Calculated properties

Compound & Case & Theory & Remark & Result \\
\hline
melt-quenched amorphous Te$_{52}$Ge$_{30}$Sb$_{18}$ & - & r2SCAN+rVV10 & a learned potential made the glass; this method failed its lab check; its conductivities tend to be low & harmonic (Allen-Feldman) thermal conductivity at 600 K 0.167 W/mK \\
melt-quenched amorphous Ga$_{0.4}$O$_{0.6}$ & titanium interstitial, mean over sites & DFT-r2SCAN & the same calculation in HSE06 failed its lab check; a learned potential made the glass & E(3+/2+) - E$_{VBM}$ 2.34 eV; E(2+/1+) - E$_{VBM}$ 2.72 eV; E(3+/1+) - E$_{VBM}$ 2.51 eV \\
amorphous Al56Hf44 oxynitride with 45% N & - & r2SCAN with HSE06's shift & a learned potential made the glass & theoretical Tauc gap 3.842 eV; n(633 nm) 2.159 \\
melt-quenched amorphous B$_2$O$_3$-SiO$_2$-TiO$_2$-ZrO$_2$ (25.1 mol% TiO$_2$, 22.8 mol% ZrO$_2$ and 19.8 mol% B$_2$O$_3$, balance SiO$_2$) & - & DFT-r2SCAN & a learned potential made the glass & low-frequency dielectric constant 8.988 \\
amorphous Si89La11 oxide & - & r2SCAN+rVV10 & a learned potential made the glass & isochoric specific heat capacity from harmonic phonons at 100 K 0.239 kJ/(kg K); isochoric specific heat capacity from harmonic phonons at 150 K 0.366 kJ/(kg K); isochoric specific heat capacity from harmonic phonons at 200 K 0.471 kJ/(kg K); isochoric specific heat capacity from harmonic phonons at 250 K 0.559 kJ/(kg K); isochoric specific heat capacity from harmonic phonons at 300 K 0.632 kJ/(kg K); isochoric specific heat capacity from harmonic phonons at 400 K 0.744 kJ/(kg K) \\
melt-quenched amorphous HfO$_2$-ZrO$_2$-La$_2$O$_3$ (41.1 mol% ZrO$_2$ and 14.3 mol% La$_2$O$_3$, balance HfO$_2$) & - & r2SCAN+rVV10 & a learned potential made the glass & isochoric specific heat capacity from harmonic phonons at 100 K 0.144 kJ/(kg K); isochoric specific heat capacity from harmonic phonons at 150 K 0.214 kJ/(kg K); isochoric specific heat capacity from harmonic phonons at 200 K 0.268 kJ/(kg K); isochoric specific heat capacity from harmonic phonons at 250 K 0.307 kJ/(kg K); isochoric specific heat capacity from harmonic phonons at 300 K 0.335 kJ/(kg K); isochoric specific heat capacity from harmonic phonons at 400 K 0.369 kJ/(kg K) \\
amorphous Sb29Ge9Te62 & - & r2SCAN with HSE06's shift & a learned potential made the glass & n(1550 nm) 4.887 \\
a-Fe$_{63}$Cr$_{27}$B$_{10}$ & - & DFT-r2SCAN & a learned potential made the glass & specific mass 7.17 g cm⁻³ \\
melt-quenched amorphous Si$_{0.59}$N$_{0.36}$H$_{0.05}$ (mass density 2.569 g cm⁻³) & - & r2SCAN+rVV10 & a learned potential made the glass; this method failed its lab check; its conductivities tend to be low & harmonic (Allen-Feldman) thermal conductivity at 600 K 1.05 W/mK \\
a-Co$_{71}$Hf$_{20}$Zr$_9$ & - & DFT-r2SCAN & a learned potential made the glass; this method failed its lab check & phonon thermal conductivity at 300 K 0.58 W/mK \\
amorphous Al77La18Si5 oxide & - & r2SCAN+rVV10 & a learned potential made the glass; this method failed its lab check; its conductivities tend to be low & Allen–Feldman (AF) thermal conductivity at T = 300 K 1.03 W/mK; thermal diffusivity coefficient at 300 K 0.458 mm²/s \\
melt-quenched amorphous ZrO$_2$-Ta$_2$O$_5$-Nb$_2$O$_5$-GeO$_2$ (19.3 mol% Ta$_2$O$_5$, 18.6 mol% Nb$_2$O$_5$ and 13.8 mol% GeO$_2$, balance ZrO$_2$) & - & r2SCAN+rVV10 & a learned potential made the glass; this method failed its lab check; its conductivities tend to be low & harmonic (Allen-Feldman) thermal conductivity at 600 K 0.958 W/mK \\
melt-quenched amorphous B$_{0.37}$H$_{0.3}$N$_{0.25}$C$_{0.08}$ (mass density 2.038 g cm⁻³) & - & r2SCAN+rVV10 & a learned potential made the glass & average BEC of B 1.63 e; average BEC of C -1.17 e; average BEC of H -0.02 e; average BEC of N -2.01 e \\
amorphous As22Se40Te38 & - & r2SCAN with HSE06's shift & a learned potential made the glass; this method failed a lab check: Tauc gap, between like materials & theoretical Tauc gap 0.942 eV \\
melt-quenched amorphous Te$_{50}$Ge$_{32}$Se$_{13}$S$_5$ & - & r2SCAN+rVV10 & a learned potential made the glass & isochoric specific heat capacity from harmonic phonons at 100 K 0.188 kJ/(kg K); isochoric specific heat capacity from harmonic phonons at 150 K 0.217 kJ/(kg K); isochoric specific heat capacity from harmonic phonons at 200 K 0.230 kJ/(kg K); isochoric specific heat capacity from harmonic phonons at 250 K 0.238 kJ/(kg K); isochoric specific heat capacity from harmonic phonons at 300 K 0.242 kJ/(kg K); isochoric specific heat capacity from harmonic phonons at 400 K 0.246 kJ/(kg K) \\
melt-quenched amorphous Te$_{49}$Ge$_{37}$Sb$_{14}$ & - & r2SCAN with HSE06's shift & a learned potential made the glass; this method failed a lab check: Tauc gap, between like materials & theoretical Tauc gap 0.414 eV \\